Simulation summary

When CuAgAl₂Te₄ [I4̄] is calculated with PET-OMAD-S (machine-learned potential), the formation energy is -0.27 eV per atom.